{"formula": "the MnP-type NiSi(010) / about 10 Å of melt-quenched TaN / MnP-type NiSi(010) junction", "case": "the lowest in energy of 3 small samples, listed from the bottom up, close-packed rows parallel", "xc": "DFT-r2SCAN", "remark": "a learned potential made the glass", "average Bader charge of N atoms in the interlayer [e]": -1.69, "average Bader charge of Ta atoms in the interlayer [e]": 1.80}
{"formula": "bcc W(001)/N/bcc W(001) junction with 8.3 N atoms per nm²", "case": "layers listed bottom to top, close-packed directions aligned", "xc": "DFT-r2SCAN", "remark": "an idealized interface", "average Bader charge of N atoms in the interlayer [e]": -1.51, "minimum N-W distance [Å]": 1.91}